[DSH] rhombohedral BiAlO3 (space group R3c): computed band gap = 4.9 eV
[DFT (PBEsol)] ordered ScCuGe0.5Si0.5Sb (space group P-4m2) (remark: without LO-TO splitting): highest zone-center phonon frequency = 253 cm⁻¹